crystal; case; theory; remark; energy relative to the polar Pca21 phase [meV per formula unit]
non-polar orthorhombic (Pbcn) HfO2 with Sc on 6.25% of the cation sites and compensating vacancies on 1.56% of the O sites; stress-free, one quasi-random Hf30Sc2O63 cell; r2SCAN+rVV10; not checked against measurements; 83.4